DFT results

1. LaScSe2 [R3m]: r²SCAN (remark: doubtful) intraband plasma energy for polarisation parallel to the basal plane 2.345 eV, Drude plasma energy ħω_p along the c axis 1.675 eV
2. Mg3Pd2Cu intermetallic [P4/mmm]: r²SCAN (remark: doubtful) intraband plasma energy for polarisation parallel to the basal plane 7.015 eV
3. HfRhPtGa intermetallic [I-4m2]: GGA-PBEsol (remark: doubtful) intraband plasma energy for polarisation parallel to the basal plane 1.913 eV, basal-plane resistivity scaling figure of merit (ρ0λ) 68.44 10⁻¹⁶ Ω m²
4. Zn4La intermetallic [I4/mmm]: r²SCAN (remark: doubtful) intraband plasma energy for polarisation parallel to the basal plane 4.488 eV, Drude plasma energy ħω_p along the c axis 5.555 eV